First-principles data

[r²SCAN+rVV10] Rb3(OH)3·2H2O [Cm]: E_f = -1.33 eV atom⁻¹
[DFT (r2SCAN)] K3OBr [Pm-3m]: E_f = -1.50 eV atom⁻¹